## monoclinic HfO2 in #14, Sn at the Hf position complexed with Lu at the Hf position, charge +1, spin 1, about C1 symmetry, nucleus: Lu with 7 O at 2.19 to 2.38 Å, part of the defect, 2.23 Å from the atom with the most spin
PBEsol on HSE06 geometries results
remark: the isotropic part lacks core polarization
A_iso(¹⁷⁵Lu): 2.21 MHz
anisotropic ¹⁷⁵Lu hyperfine constant b (A∥ = a + 2b): 7.44 MHz